Simulation summary

* Pd2Co6GeSi7 (space group Pm): r²SCAN V/N 12.4 Å³/atom
* Cu$_{2}$NbTi (space group No. 25), at 8 GPa: GGA-PBE V/N 14.1 Å³/atom
* FeMn2CSn (space group P4/mmm), -1.5% uniaxial strain along [100]: GGA-PBE V/N 11.6 Å³/atom
* MoZrN$_{2}$ (space group No. 166): r²SCAN electronic DOS in a window of about ±0.2 eV centered on the Fermi energy 0.497 states/eV per atom, mean carrier speed at the Fermi energy 4.919 10⁵ m/s
* Ti$_{2}$N$_{2}$O (space group No. 36), +2% uniaxial strain along [100], other dimensions held: GGA-PBEsol (remark: doubtful) reciprocal of the direction-averaged inverse hole effective mass 1.804 m_e
* BaPbSn2O6 (space group P4/mmm): SevenNet-l3i5 (machine-learned potential) isotropic shear modulus μ (Hill approximation) 83.78 GPa, E$_{VRH}$ 209.7 GPa, single-crystal elastic constant C11 256.0 GPa, single-crystal elastic constant C12 84.64 GPa, single-crystal elastic constant C13 80.18 GPa, single-crystal elastic constant C33 262.5 GPa
* AlGa$_{2}$BN$_{4}$ (space group No. 8), at 4.5 GPa: r²SCAN (remark: doubtful) reciprocal of the direction-averaged inverse hole effective mass 0.904 m_e
* VSn3S8 (space group P2/m), -0.75% uniaxial strain along [100]: PBE+D3(BJ) first-shell S bond distance (max.) 2.587 Å, average lateral strain 0.263 %
* Ba2ScTaO6 (space group P4/mmm), -3.6% biaxial strain in the (001) plane: r²SCAN (remark: doubtful) electron effective mass 0.44 m_e
* GaInS$_{2}$, freestanding sheet: HSE06@PBE (remark: doubtful) ionization potential 6.72 eV
* GaMg$_{2}$AgSe$_{4}$ (space group No. 31): optB86b-vdW reciprocal of the direction-averaged inverse hole effective mass 0.489 m_e
* Sn$_{4}$S$_{2}$SeTe (space group No. 6), -0.5% biaxial strain in the (100) plane: rev-vdW-DF2 calculated E$_{g}$ 0.41 eV
* WZn$_{6}$O$_{8}$ (space group No. 225): LDA bulk modulus B$_{0}$ 136 GPa
* SnHfO$_{4}$ (space group No. 14), +3% uniaxial strain along [001]: GGA-PBEsol lowest zone-center optical phonon frequency (negative if imaginary) 90.88 cm-1, average high-frequency dielectric constant 4.618, direction-averaged n(0) 2.149
* Hg2Mg3S4Se (space group R3m), +2% biaxial strain in the (0001) plane: TPSS calculated smallest valence-to-conduction band gap at the same k-point 0.428 eV
* bct C (space group I4/mmm): GGA-PBEsol single-crystal elastic constant C33 1219 GPa, single-crystal elastic constant C44 453.4 GPa, Voigt-Reuss-Hill Poisson ratio ν$_{VRH}$ 0.121, Vickers hardness H$_{V}$ from an empirical formula 63.95 GPa, polycrystalline longitudinal sound velocity 17.08 km/s, polycrystalline transverse sound velocity 11.22 km/s [expt.: C (cubic, Fd-3m): transverse speed of sound = 12.304 km/s (0 K); C (diamond, Fd-3m): Poisson's ratio = 0.07 (indenter), longitudinal speed of sound = 18.6 km/s; C (phase not stated): Vickers hardness = 8000 kgf/mm², or 78.45 GPa]